crystal, method, remark, "calculated band gap by G0W0, before the exciton [eV]"
pyrochlore Ce2Nd2O7, "G₀W₀@r2SCAN, before the exciton", 4f levels left out, 3.87